Computed values

[rev-vdW-DF2] H–O bond cleavage in adsorbed OH, leaving H* and O*, on HfN(100) with mixed Hf/N termination (remark: the barrier may be too low, as DFT didn't follow the whole path): length of the breaking O-H bond in the transition state = 1.50 angstrom, TS imaginary mode frequency with a frozen slab (absolute value) = 286 cm-1, net charge on the adsorbate at the saddle point (Bader partitioning) = -0.71 e, ΔE_ZPE‡ for the forward reaction = -0.05 eV